Computed values

HISS run on rubidium rhenium bromide Rb₂ReBr₆ in Fm3̄m, (110) face, film thickness 11.1 Å (remark: not the ground state) finished: valence band maximum below the vacuum level = 7.39 eV
HISS run on Ba₂HgSbBi(100) surface in Cmc2₁, film thickness 7.4 Å finished: valence band maximum below the vacuum level = 3.98 eV
r²SCAN+rVV10 run on CuMoO4 in Cmcm, (110) surface, 14.4 Å film finished: valence band maximum below the vacuum level = 5.65 eV
BEEF-vdW run on cesium indium bismuth iodide Cs₂InBiI₆ in R3̄, (101̄0) face, film thickness 7.7 Å finished: valence band maximum below the vacuum level = 5.72 eV
PBEsol+D3(BJ) run on AlGeTe3 in P-31m, sheet, 1 layer finished: valence band maximum below the vacuum level = 5.18 eV
HSE12+SOC run on cesium palladium bromide CsPdBr₃ in C2/m, (010) face, film thickness 21.4 Å finished: valence band maximum below the vacuum level = 7.38 eV
HSE06 hybrid DFT run on Zn2SeTe in Cm, (010) surface, 10.4 Å film finished: valence band maximum below the vacuum level = 5.96 eV
rVV10 run on lead cadmium iodide PbCdI₄ in C2/m, two-dimensional crystal, 1-layer-thick film finished: valence band maximum below the vacuum level = 6.27 eV
sX-LDA run on InAl₂P₂Sb(100) surface in I4̄m2, film thickness 4.1 Å finished: valence band maximum below the vacuum level = 5.38 eV
HSEsol run on Hf2SnS5Se, sheet finished: valence band maximum below the vacuum level = 6.88 eV
HISS run on SrLa₂S₂F₄(100) surface in I4/mmm, film thickness 4.0 Å finished: valence band maximum below the vacuum level = 6.55 eV
r2SCAN meta-GGA run on Ti₂Ni₂AlBi intermetallic in I4̄2d, (110) face, film thickness 10.3 Å finished: valence band maximum below the vacuum level = 4.06 eV
HSE06 hybrid DFT run on cesium lead tin telluride Cs₂PbSn₂Te₄ in C2/m, (010) face, film thickness 8.8 Å finished: valence band maximum below the vacuum level = 4.82 eV
optB88-vdW run on barium hafnium selenide BaHfSe₃ in Cmcm, (001) face, film thickness 10.4 Å finished: valence band maximum below the vacuum level = 4.61 eV
HSE06 hybrid DFT run on delafossite ScCuO₂(112̄0) surface in R3̄m, film thickness 4.8 Å finished: valence band maximum below the vacuum level = 4.86 eV
SOGGA run on Ca₂ZnNAs(100) surface in P2₁/m, film thickness 6.3 Å finished: valence band maximum below the vacuum level = 2.31 eV
DFT (PBEsol) run on antipolar orthorhombic ZrO₂(010) surface, film thickness 15.1 Å finished: valence band maximum below the vacuum level = 7.14 eV
DFT (PBEsol) run on CsBH4, (001) film, about 14 Å thick (on the ordered crystal's own axes) finished: valence band maximum below the vacuum level = 6.38 eV
DFT (PBEsol) run on BaMg2Bi2 in I4/mmm, (101) surface, 8.8 Å film finished: valence band maximum below the vacuum level = 4.26 eV
vdW-DF3-opt1 run on Ba₂HgAsSb(100) surface in P2₁/m, film thickness 15.3 Å finished: valence band maximum below the vacuum level = 3.15 eV
TASK run on beryllium zinc selenide BeZnSe₂ in Pmc2₁, (010) face, film thickness 6.6 Å finished: valence band maximum below the vacuum level = 6.00 eV
r²SCAN+D3(BJ)-ATM run on Sn₂S₃Se, Sb atom occupying a Se lattice site (Sb_Se) in a sheet, substituted fraction x = 1/6 (remark: doubtful) finished: valence band maximum below the vacuum level = 6.29 eV
HSE06 hybrid DFT run on Y2ScAlO6 in P21/c, (010) surface, 8.3 Å film finished: valence band maximum below the vacuum level = 6.98 eV
r²SCAN+rVV10 run on Ba₃GeO(100) surface in Pnma, film thickness 15.1 Å finished: valence band maximum below the vacuum level = 1.81 eV